Computed values

amorphous indium-zinc oxide (1:2 In:Zn), O atom (bonded to 4 In; 2.38 Å from the defect) at interstitial H (charge -1; as a hydroxyl; nearest metals In at 2.5 Å, In at 2.6 Å, In at 2.8 Å, In at 2.9 Å and In at 3.3 Å); HSE06 on r2SCAN geometries (remark: such values missed their lab check; a learned potential made the glass; metals trap two of the electrons, and in HSE06 such forms are almost never as stable as charge +1; includes a lasting rearrangement of the glass); NQCC C_Q for ¹⁷O 1.93 MHz
short-circuited Pt(111)/Hf0.5Zr0.5O2(111)/Pt(111) capacitor with the film in the ferroelectric Pca2_1 phase, 6 cation planes thick, ordered alloy, fcc Pt strained to fit the film, abrupt single-domain model, polarization counted from cubic fluorite, with Ta in place of all the outermost cations and 1/2 O added for each outermost cation at its top interface, polarized away from the top interface, at the interface that the polarization points toward; r2SCAN+rVV10 (remark: not checked against measurements; an electrode reconstructed); areal density of Zr(film)–Pt(electrode) contacts 13.3 per nm²; minimum d(Zr–Pt) across the interface (film Zr, electrode Pt) 2.85 Å; ⟨d⟩ of Zr(film)–Pt(electrode) contacts 3.24 Å
GaN(10-10) (clean surface), surface Ga atom (bonded to 3 N, and to W of the adsorbate; 0.1 Å above the adsorbate-free surface's top heavy atom) beside reacted W(CO)6 (split into C6O5W (on Ga and N) and O (on Ga)), surface coverage 1.01 nm⁻²; r2SCAN ΔSCF on r2SCAN+rVV10 geometries (remark: its lab check passed, but had no case like this; its calibration, in a metal, may not carry over; other products may be lower); Ga 2p3/2 BE (vs. E_vac of the adsorbate-free surface, one-point calibration to experiment) 1122.24 eV
alpha-Al2O3 (R-3c), Ga_Al-H_i associate, charge 0, spin 1/2, about C3 symmetry, nucleus: Ga with 1 H at 1.86 Å and 6 O at 1.93 to 2.05 Å, part of the defect, 1.86 Å from the atom with the most spin; PBEsol on HSE06 geometries (remark: this charge is never the stable one); e²qQ/h for ⁶⁹Ga -0.90 MHz; net spin within the atom's Voronoi cell 0.011 electrons
amorphous In-Zn oxide (In:Zn = 1:3), Zn atom (bonded to 4 O; to 5 O without the defect; 2.47 Å from the defect) at an O vacancy (charge +2; the missing O was bonded to 2 In and 2 Zn; nearest metals In at 2.4 Å, In at 2.5 Å, Zn at 2.5 Å, Zn at 2.9 Å and Zn at 2.9 Å); LAK on r2SCAN geometries (remark: such values missed their lab check; a learned potential made the glass; the sign means little, as η is near 1); zinc-67 quadrupolar coupling C_Q 12.3 MHz
the aqueous cleavage of the Ge-N bond of GeF3-NHGe(OH)3 (a cluster model of the oxidised surface of a nitride of Ge) by water, 3 further explicit waters, in pure water, associative path; LC-ωPBE-D3(BJ)/SMD//B3LYP-D4 (remark: this method missed its lab check); relative Gibbs energy of intermediate 4 (adduct, 25 °C, separated reactants taken as zero) -53.8 kJ/mol; free-energy difference at 25 °C (fifth transition state, with Ge–N cleavage, minus separated reactants) -9.4 kJ/mol; ΔG(separated reactants → product complex) at 25 °C -69.8 kJ/mol
decomposition of surface-bound PtF4 to surface-bound PtF3 and F on Si-terminated PtSi(011) (b < a < c) bearing an Pt precoverage of 12.7 per nm², surface cell area 1.58 nm²; r2SCAN+rVV10//rev-vdW-DF2 (remark: the same calculation in rev-vdW-DF2 missed its lab check on clean surfaces' barriers; the layer has a lower arrangement that the search missed; the surface itself rearranges; counts from the reactant's rearranged layer; the top may be too high, as its layer is in a higher form than the reactant's; the layer is metastable); transition-state destabilisation relative to the clean surface, both energies referenced to the gas (positive = less stable) 1.75 eV
monoclinic HfO2 (P21/c), W on Hf's site next to interstitial H, net spin 0 μB at charge +3 and 1 μB at charge +2; r2SCAN (remark: the pair isn't bound at some charges; this method missed its lab check); trap level Et − Ev (3+/2+) 2.03 eV; trap depth Ec − Et (3+/2+) 2.55 eV
amorphous indium gallium zinc oxide with an atomic ratio of In:Ga:Zn = 5:1:6, In atom (bonded to 6 O; 3.95 Å from the defect) at an O vacancy holding one H (charge -1; as H on metal; the missing O was bonded to 3 In and 1 Ga; nearest metals In at 2.2 Å, In at 2.6 Å, Ga at 2.7 Å, In at 2.8 Å and In at 3.3 Å); r2SCAN (remark: such values missed their lab check, which had only other elements; a learned potential made the glass; it may ionize in a larger cell; metals trap two of the electrons, and in HSE06 such forms are almost never as stable as charge +1); indium-115 quadrupolar coupling C_Q -188 MHz; EFG asymmetry parameter η 0.86
reaction NH3* + O* → NH2* + OH* on Al/Cu-terminated θ-CuAl2(101); harmonic transition-state theory on r2SCAN+rVV10//rev-vdW-DF2 (remark: the same calculation in rev-vdW-DF2 missed its lab check on barriers; the surface itself rearranges); log10 of the forward rate coefficient in s⁻¹ per surface site at 200 °C, for unit coverages of the reactants 5.6; log10 of the forward rate coefficient in s⁻¹ per surface site at 300 °C, for unit coverages of the reactants 6.7; log10 of the forward rate coefficient in s⁻¹ per surface site at 400 °C, for unit coverages of the reactants 7.5; lg(k_rev/s⁻¹) at 300 °C, site-normalised, unit coverages 8.6
Si, N_Si-Pt_Si associate, spin-polarized, total moment 0 μB at charge state +1 and 1 μB at charge state 0; HSE06 (remark: one charge is never the lowest (negative U); such values missed their lab check); Franck–Condon shift dFC in charge state +1, from the geometry of charge state 0 0.12 eV; Huang-Rhys parameter for charge state +1, from the relaxed geometry of charge state 0 5.4; effective mode energy in charge state +1, one-dimensional +1/0 configuration coordinate 22 meV; Franck–Condon shift dFC in charge state 0, from the geometry of charge state +1 0.12 eV; Huang-Rhys parameter for charge state 0, from the relaxed geometry of charge state +1 5.4; effective mode energy in charge state 0, one-dimensional +1/0 configuration coordinate 22 meV
La-doped tetragonal HfO2 (P42/nmc) with 12.5% cation-site substitution and 3.12% of O sites vacant for charge compensation, the dopants filling adjacent cation planes one by one normal to the polar-phase a axis, supercell of Hf28La4O62, σij = 0 for all components; r2SCAN+rVV10 (remark: this method missed its lab check; the tetragonal cell is distorted, and is tetragonal only on average; linear only in small fields); mean static k value at fixed strain 35.9; ε_min^S (static, smallest principal value) 26.3; middle principal static relative permittivity at fixed strain 32.5; largest principal static dielectric constant at fixed strain 48.9
NF3 on NH-terminated θ-TaN(0001), a complete NH layer occupying the next N sites, adsorbed as the whole molecule, 1.12 per square nanometre; r2SCAN+rVV10 (remark: an idealized termination; at best metastable, as a reacted form is lower in r2SCAN+rVV10); net Bader charge of the adsorbate -0.02 e; Δφ upon adsorption -0.11 eV
polar orthorhombic (Pca21) Hf0.5Zr0.5O2 with Ba on 3.12% of the cation sites and compensating vacancies on 1.56% of the O sites, (111) film at -1% biaxial strain, one quasi-random Zr16Hf15BaO63 cell, uniform polarization reversal with oxygen crossing the cation planes, through Pbcm; r2SCAN (remark: the same calculation in r2SCAN+rVV10 missed its lab check; real films switch at far lower fields); intrinsic coercive field for forward switching, from the steepest slope of the energy path 17.7 MV/cm; theoretical intrinsic coercivity from the steepest slope of the polarization-reversal path, backward 16.8 MV/cm
the reaction Al(CH3)2Cl* → Al(CH3)2* + Cl* on Al-terminated RuAl(100) precovered with 16.7 O per nm², 1.07 nm² cell; r2SCAN+rVV10//rev-vdW-DF2 (remark: the same calculation in rev-vdW-DF2 missed its lab check on clean surfaces' barriers; the layer has a lower arrangement that the search missed; the surface itself rearranges; counts from the reactant's rearranged layer; it binds differently on the clean surface); transition-state destabilisation relative to the clean surface, both energies referenced to the gas (positive = less stable) -1.40 eV
amorphous gallium-zinc oxide (2:1 Ga:Zn), O atom (of a hydroxyl; neighbours Ga at 1.88 Å (which has 4 O), Ga at 1.88 Å (4 O); H at 1.015 Å; 1.01 Å from the defect) at interstitial H (charge +1; as a hydroxyl; nearest metals Ga at 2.4 Å, Ga at 2.6 Å, Zn at 2.6 Å, Ga at 2.6 Å and Zn at 3.2 Å), broadened by 1 eV, energy scale aligned to the experimental peak of ZnO; r2SCAN with a full core hole (remark: not checked against measurements; a learned potential made the glass); O K-edge XAS cross section at the maximum of the sole peak 1.67 Mb
clean GaAs(001)-β2(2×4), reaction Sb(CH3)3(g) → Sb(CH3)2* + CH3* (dissociative adsorption) at the two atoms of one dimer (bare As and bare As), the dimer is a top one, 2.55 nm² cell; r2SCAN+rVV10; difference in zero-point energy between the transition state and the separated reactants -0.06 eV; zero-point vibrational contribution to the energy of reaction, with the separated reactants as the zero of energy and the product as the final state 0.03 eV
a single Zn adatom on monolayer MoTe2; r2SCAN+rVV10; shortest distance to an Te atom at the most stable adsorption site 3.44 Å; zad − z_top(clean) at the lowest-energy site 2.77 Å; Bader charge in the most favourable adsorption site 0.04 e; adatom spin moment magnitude (Hirshfeld) at the preferred adsorption site 0.00 μB
added bromine atom in amorphous Ti37Al27C36, ensemble average over cells, no zero-point contribution; r2SCAN (remark: not checked against measurements; a most stable site has a host atom moved to another place, and a lower one may have been missed; a site's energy may be too low, if the glass itself settled; the chain of hops may not join up in DFT; the glass itself settled at a site, which makes this unsure; for H in metallic glasses such barriers are mostly above the measured ones; a learned potential made the glass); activation barrier for diffusion 3.42 eV
H-covered Ge(111) with one adatom bound to each topmost Ge, etch step (*Ge)GeH2F → *GeF + GeH2(g) (GeH2 leaving), 1.25 nm² surface cell; HSE06-D3(BJ)//r2SCAN+rVV10 with a ωB97M-V cluster correction (remark: r2SCAN+rVV10 missed its lab check on barriers; the products lie above the transition state; the saddle covers only part of the step); ΔE‡ 1.60 eV; effective activation energy Ea,eff (largest rise from any state to any subsequent state, desorption included) 2.23 eV
HfC (Fm-3m), vacancy-assisted Ti migration, at a Hf lattice site with a paired Hf vacancy, rich limits bounded by the pure elements or by spontaneously forming vacancies, no competing compounds included; r2SCAN (remark: this method missed its lab check; a lower path may be missing; diffusion in real samples may be far faster); diffusion activation energy at the equilibrium vacancy concentration under Hf-rich conditions 13.38 eV; diffusion activation energy at the equilibrium vacancy concentration under C-rich conditions 11.93 eV
F diffusion along the Σ9 (221)[1-10] symmetric tilt grain boundary in bcc W; r2SCAN (remark: this method missed its lab check); relative energy of substitutional F, referenced to the most stable F state there 0.00 eV
AlN, Li_Al-S_N associate, charge 0, spin 1/2, about Cs symmetry, nucleus: Al with 4 N at 1.89 to 1.90 Å, 1.89 Å from the atom with the most spin; HSE06 (remark: the isotropic part lacks core polarization); a_iso(²⁷Al) -25.8 MHz; ²⁷Al dipolar hyperfine coupling b (A∥ = a_iso + 2b) 0.69 MHz
monoclinic ZrO2, Al_Zr-Ga_Zr associate, net charge -2 e; r2SCAN; Zr Bader charge (one atom, 3.0 Å from the defect center) 2.66 e; O Bader charge (one atom, 3.0 Å from the defect center) -1.42 e; O Bader charge (one atom, 3.4 Å from the defect center) -1.30 e; mean QTAIM charge q(O) of 2 atoms 3.8 Å from the centre of the defect -1.42 e; O Bader charge (one atom, 3.9 Å from the defect center) -1.31 e; Zr Bader charge (one atom, 3.9 Å from the defect center) 2.65 e
bare Pt(111), ordered monolayer of the thiol C10H5F17S (R-SH → RS* + ½ H2, R = 1H,1H,2H,2H-perfluorodecyl), 3.75 molecules per nm², 1 per cell; optB88-vdW on rev-vdW-DF2 geometries (remark: not checked against measurements; noisy by about 0.05 eV); work function of the unfunctionalized surface 5.98 eV
Ti (P63/mmc), vacancy-assisted K migration, replacing titanium, with a titanium-site vacancy as its partner; PBEsol on r2SCAN geometries (remark: the same calculation in r2SCAN missed its lab check on differences between solutes; a structure wasn't relaxed in its final electronic state); activation energy of diffusion with equilibrium vacancies 2.36 eV; activation energy for diffusion with a frozen-in vacancy concentration 0.14 eV
amorphous gallium-zinc oxide (1:1 Ga:Zn), Zn atom (bonded to 5 O; 2.49 Å from the defect) at interstitial H (charge -1; as a hydroxyl; nearest metals Ga at 2.4 Å, Zn at 2.5 Å, Zn at 2.5 Å, Ga at 2.8 Å and Ga at 3.0 Å); r2SCAN (remark: such values missed their lab check; a learned potential made the glass; metals trap two of the electrons; the sign means little, as η is near 1); zinc-67 quadrupolar coupling C_Q 13.7 MHz; EFG asymmetry parameter η 0.94
ceria (CeO2) (Fm-3m), Re_Ce defect; r2SCAN with HSE06 band edges (remark: spin-orbit coupling matters here, and is left out; less sure for a partly filled d or f shell; r2SCAN misplaces the host's 4f levels; the host's gap may be too narrow); trap level Et − Ev (3+/2+) 2.12 eV; trap depth Ec − Et (3+/2+) 1.51 eV; trap level Et − Ev (2+/+) 2.39 eV; trap depth Ec − Et (2+/+) 1.23 eV
IrSi (Pnma), Pd in solid solution, rich limits from the elemental reference phases or the onset of spontaneous vacancy formation, neglecting secondary compound phases; RPBE on r2SCAN geometries (remark: the same calculation in r2SCAN missed its lab check; this route is in doubt); equilibrium activation energy Q for diffusion via Ir vacancies in the Ir-rich limit, measured from its lowest-energy site 4.39 eV; equilibrium activation energy Q for diffusion via Si vacancies in the Ir-rich limit, measured from its lowest-energy site 3.77 eV; equilibrium activation energy Q for diffusion via Ir vacancies in the Si-rich limit, measured from its lowest-energy site 3.07 eV; equilibrium activation energy Q for diffusion via Si vacancies in the Si-rich limit, measured from its lowest-energy site 7.75 eV
amorphous-phase In2O3, H atom (of a hydroxyl; nearest O at 0.995 and 1.67 Å; its O has In at 2.17 Å (which has 5 O), In at 2.33 Å (6 O), In at 2.43 Å (5 O)) at interstitial H (charge -1; as a hydroxyl; nearest metals In at 2.5 Å, In at 2.6 Å, In at 2.8 Å, In at 2.8 Å and In at 3.0 Å); HSE06 on r2SCAN geometries (remark: such values missed their lab check, which had only other elements; a learned potential made the glass; it may ionize in a larger cell; metals trap two of the electrons, and in HSE06 such forms are almost never as stable as charge +1; includes a lasting rearrangement of the glass); ²H NMR quadrupolar coupling parameter C_Q 0.206 MHz; EFG asymmetry parameter η 0.03
the reaction Al(CH3)2Cl* → Al(CH3)Cl* + CH3* on Al-terminated D023-ZrAl3(110); rev-vdW-DF2 (remark: this method puts whole depositions too far uphill); reaction energy E_rxn, non-interacting separate adsorbates -0.04 eV
the aqueous cleavage of the Si-Si bond of Si(OH)F-Si on an edge of a ten-atom cage cut from silicon and capped with H, as on a (100) face (a cluster model of silicon) by HF2⁻ with NH4⁺, 3 further explicit waters, etchant at 1 mol/L, its parts already together, associative path; B3LYP-D4/C-PCM (remark: this method missed its lab check); ΔG at 25 °C from the lower to the upper of the two points defining the ωB97M-V barrier 66.0 kJ/mol